According to r2SCAN with spin–orbit coupling, C₁₂H₂₄Br₂FeN₂₄O₆ (P-1, triclinic) has an energy separation of the spin-split valence bands of 0.00 meV, a linear-in-k valence-band spin-splitting parameter of 0.00 eV Å, an energy separation of the spin-split conduction bands of 0.00 meV and a conduction-band spin-splitting constant α of 0.00 eV Å.
At the r2SCAN level, ordered NiGa₀.₅Al₁.₅ (P-4m2, tetragonal) shows an average volume of nickel atoms by Bader partitioning of 24.2 Å3, an average volume of gallium atoms by Bader partitioning of 16.5 Å3 and an average volume of aluminum atoms by Bader partitioning of 8.1 Å3.
According to r2SCAN+rVV10, SbAtBr₂ (C2/m, monoclinic) has an electron effective mass at 6° from the normal to the bc plane of 0.38 mₑ, an electron effective mass along the b axis of 0.41 mₑ and an effective mass m_n* for electrons 6° away from the c axis of 1.2 mₑ.
According to r2SCAN with spin–orbit coupling, InTlP₂Se₆ (P-1, triclinic) has a r2SCAN-calculated gap including spin-orbit effects of 1.76 eV.
At the r2SCAN+rVV10 level, rubidium sodium europium bromide (Rb₂NaEuBr₆) (Fm-3m, cubic) shows a formation energy relative to the convex hull of 55 meV/atom, a cohesion energy of 3.29 eV per atom and a mass density of 3.86 g/cm³.
According to r2SCAN shifted to the HSE06 gap, actinium sesquioxide (P-3m1, trigonal) has an optical absorption edge at 1 μm⁻¹ (direct transitions only) of 5.30 eV, a theoretical offset of the absorption onset above the band gap of 0.36 eV, an optical absorption edge at 10 μm⁻¹ (direct transitions only) of 5.58 eV, an α_dir(589 nm) of 0.00 per μm and a maximum theoretical PV efficiency for a 0.5-micrometer-thick absorber (direct absorption only) of 0.0 %.
At the r2SCAN+U+rVV10 level, cesium calcium cobalt chloride (CsCaCo₂Cl₈) (P-1, triclinic) shows an effective mass m_n* for electrons 2° away from [1−11] of 11 mₑ and an effective mass m_n* for electrons 23° away from [11−1] of 42 mₑ.
At the r2SCAN+rVV10 level, SrSbSe₂F (P4/nmm, tetragonal) shows a magnitude of the Sb quadrupole coupling constant of 222 MHz, a highest Sb NQR frequency of 66.6 MHz, a main component V_zz of the EFG tensor at F of 0.56 ×10²¹ V/m² and an asymmetry parameter of the electric field gradient at F of 0.00.
At the r2SCAN level, Ag₄Cl₃F₂ (C2/c, monoclinic) shows a bulk resistivity times mean free path along the axis where the product is largest of 355 ×10⁻¹⁶ Ω m².
According to r2SCAN, yttrium aluminum selenide (YAlSe₃) (Cm, monoclinic) has a r2SCAN band gap without spin-orbit coupling of 1.68 eV.
At the r2SCAN level, sodium zinc aluminum fluoride (Na₂ZnAlF₇) (Imma, orthorhombic) shows a formation energy relative to the convex hull of 7 meV/atom, a cohesion energy of 4.45 eV per atom and a mass density of 3.44 g/cm³.
At the r2SCAN level, PbLi₂GeO₄ (Pmn2₁, orthorhombic) shows a main component V_zz of the EFG tensor at Ge of 3.47 ×10²¹ V/m², an asymmetry parameter of the electric field gradient at Ge of 0.28, a magnitude of the Ge quadrupole coupling constant of 16.5 MHz and a highest Ge NQR frequency of 2.73 MHz.
According to r2SCAN shifted to the HSE06 gap, zinc metavanadate (P-31m, trigonal) has a refractive index for 589 nm light polarised normal to the c axis of 3.21 and a refractive index n in the crystallographic c direction at λ = 589 nm of 2.85.
According to r2SCAN+rVV10, C10H8Cl4N2Zn (P-1) has an average volume of nitrogen atoms by Bader partitioning of 13.4 Å3, an average volume of hydrogen atoms by Bader partitioning of 5.9 Å3, an average volume of zinc atoms by Bader partitioning of 12.0 Å3, an average volume of carbon atoms by Bader partitioning of 10.4 Å3 and an average volume of chlorine atoms by Bader partitioning of 31.3 Å3.
According to r2SCAN, intermetallic RhCu₂Au (P4/mmm, tetragonal) has a shortest Rh–Cu distance of 2.59 Å and a shortest Cu–Au distance of 2.71 Å.
According to r2SCAN, intermetallic Ca₃Ag₂Ga₄ (C2/m, monoclinic) has a N_3d(E_F) of Ca in states/(eV·Ca atom) of 0.33, a N_4d(E_F) of Ag in states/(eV·Ag atom) of 0.050, a N_4s(E_F) of Ga in states/(eV·Ga atom) of 0.023 and a N_4p(E_F) of Ga in states/(eV·Ga atom) of 0.50.
According to r2SCAN, intermetallic ZrNiRuGa (F-43m, cubic) has a formation enthalpy of -0.52 eV per atom.
At the r2SCAN+rVV10 shifted to the HSE06 gap level, rubidium cerium yttrium sulfide (Rb₂CeY₂S₆) (C2/m, monoclinic) shows a n(0) of 2.15, a high-frequency dielectric constant of 4.63, a real part of the complex refractive index at 589 nm of 2.30, a long-wavelength Δn of 0.185, a birefringence value (Δn) at λ = 589 nm of 0.272 and an optical absorption edge at 1 μm⁻¹ (direct transitions only) of 2.75 eV.
At the r2SCAN+rVV10 level, C6H16Cu2F4N2O6P2 (P21/c) shows an in-plane hole effective mass of 23 mₑ, a m_dh* of 14 mₑ, a valence band effective density of states N_v at 300 K of 1.3e+21 per cm³, a splitting between the top valence band and the next same-spin band of 0.00 eV and a depth of the opposite-spin valence-band top below the VBM of 0.13 eV.
According to r2SCAN+U+rVV10, saltonseaite (K3NaMnCl6) (R-3c) has an electron density-of-states effective mass of 24 mₑ, an effective density of states at the conduction band edge at 300 K of 2.9e+21 per cm³, a splitting between the lowest CB and the next like-spin CB of 0.00 eV, a m_h* of 5.4 mₑ, a m_dh* of 10 mₑ and a valence band effective density of states N_v at 300 K of 8.3e+20 per cm³.
At the r2SCAN+U level, uranium molybdenum oxide (UMoO₅) (Pcca, orthorhombic) shows an average volume of uranium atoms by Bader partitioning of 15.1 Å3, an average volume of molybdenum atoms by Bader partitioning of 10.1 Å3 and an average volume of oxygen atoms by Bader partitioning of 14.5 Å3.
According to r2SCAN, calcium magnesium zinc oxide (CaMg₆ZnO₈) (P4/mmm, tetragonal) has an electron effective mass in the ab plane of 0.37 mₑ and an electron mass parallel to the c-axis of 0.34 mₑ.
At the r2SCAN+U level, CrSb₃P₆O₂₄ (R3, rhombohedral) shows a modulus of rigidity of 51.4 GPa, an elastic modulus of 125 GPa, a Poisson ratio of 0.21, a mass density of 3.71 g/cm³, an inverse volume compressibility of 72.4 GPa and an A_U of 0.52.
According to r2SCAN, V4AlC2 (Cmcm) has a N_3d(E_F) of V in states/(eV·V atom) of 0.88, a N_3p(E_F) of Al in states/(eV·Al atom) of 0.10 and a N_2p(E_F) of C in states/(eV·C atom) of 0.050.
According to HSE06, bismuth cobalt iron oxide (Bi₄CoFe₃O₁₂) (P1, triclinic) has a theoretical energy band gap of 3.03 eV.
At the r2SCAN level, scandium germanide (Sc₅Ge₄) (C2/m, monoclinic) shows a net spin moment of 0.11 Bohr magnetons per atom.
According to r2SCAN+rVV10, rubidium plutonium hafnium selenide (Rb₂Pu₂HfSe₆) (C2/m, monoclinic) has a magnetic moment on the plutonium atom of 4.81 μB.
According to r2SCAN, hafnium zirconium nitride (Hf₆Zr₂N) (Fm-3m, cubic) has a volume-normalized absorption cross section of a small nanosphere in water (400–700 nm) of 19 μm²/μm³ and a volume-normalized absorption cross section of a small nanosphere in water (700–1350 nm) of 4.4 μm²/μm³.
According to r2SCAN, intermetallic Mg₃NbPd₁₂ (P4/mmm, tetragonal) has an imaginary part of the interband dielectric function at 3 eV of 15 and an imaginary part of the interband dielectric function at 5 eV of 5.4.
At the r2SCAN+U level, silver plutonium fluoride (AgPuF₅) (C2/c, monoclinic) shows a modulus of the Pu atomic spin moment with SO coupling of 3.33 μB and a net μ_spin (SOC) of 3.84 μB per formula unit.
At the r2SCAN+U level, lead cadmium neptunium oxide (Pb₂CdNpO₆) (P2₁/c, monoclinic) shows a Pb 6s PDOS per atom integrated over occupied states of 1.8, an occupied Pb 6s band centre relative to the VBM of -5.46 eV, a Pb 6p PDOS per atom integrated over occupied states of 0.9, an occupied Pb 6p band centre relative to the VBM of -2.95 eV, a Cd 4d PDOS per atom integrated over occupied states of 9.9 and an occupied Cd 4d band centre relative to the VBM of -6.65 eV.
At the r2SCAN level, intermetallic YPd₅Ga₂ (Immm, orthorhombic) shows an average volume of yttrium atoms by Bader partitioning of 16.1 Å3, an average volume of palladium atoms by Bader partitioning of 18.7 Å3 and an average volume of gallium atoms by Bader partitioning of 13.3 Å3.